DFT results

* clean TiN(100) surface, TiI4 adsorbed on a full inhibitor layer of aniline (bound by aniline → C6H6N* + ½ H2; 4.5 per nm²), less one molecule per cell,, supercell area of 1.78 nm²: rev-vdW-DF2//r2SCAN+rVV10 (remark: not checked against measurements; its electronic state is in doubt) molecular ΔE_ads (negative for binding) -0.60 eV
* bare (111) face of copper, TiI4 adsorbed on a full inhibitor layer of butanethiol (bound by BuSH → C4H9S* + ½ H2; 6.1 per nm²), less one molecule per cell,, supercell area of 1.48 nm²: optB88-vdW//r2SCAN+rVV10 (remark: not checked against measurements) molecular ΔE_ads (negative for binding) -1.05 eV
* a-HfO2 with a surface OH coverage of 6.7 per nm², H2O adsorbed on a full inhibitor layer of butyltrihydroxysilane (bound by Si(nBu)(OH)3 + OH* → SiC4H11O3* + H2O; 4.2 per nm²), supercell area of 1.19 nm²: optB88-vdW//r2SCAN+rVV10 (remark: r2SCAN+rVV10 missed its lab check on layers' densities and losses; one patch of a glass that a learned potential made; the reference surface relaxed to a lower form) molecular ΔE_ads (negative for binding) -0.89 eV
* a-SiO2 with a surface OH coverage of 4.1 per nm², tetrakis(dimethylamido)hafnium adsorbed on a full inhibitor layer of (dimethylamino)dimethyl(octyl)silane (bound by SiMe2(nOct)(NMe2) + H* → SiC10H23* + C2H7N; 2.8 per nm²), less one molecule per cell,, supercell area of 1.45 nm²: ωB97M-V//r2SCAN+rVV10 (remark: not checked against measurements; a better pose may have been missed; one patch of a glass that a learned potential made; the reference layer relaxed to a lower form; the slab has a lower form) molecular ΔE_ads (negative for binding) -0.99 eV
* (110)-oriented W with a (2×1) superstructure of O in threefold hollows (one O per two surface W atoms), tetrakis(dimethylamido)hafnium adsorbed on a full inhibitor layer of butanethiol (bound by BuSH → C4H9S* + ½ H2; 5.3 per nm²), supercell area of 1.70 nm²: optB88-vdW//r2SCAN+rVV10 (remark: not checked against measurements) molecular ΔE_ads (negative for binding) -0.83 eV
* Ru(0001) surface with a full monolayer of hydrogen adsorbed at fcc sites, tricarbonyl(trimethylenemethane)ruthenium adsorbed, supercell area of 1.01 nm²: rev-vdW-DF2//r2SCAN+rVV10 (remark: not checked against measurements) molecular ΔE_ads (negative for binding) -0.41 eV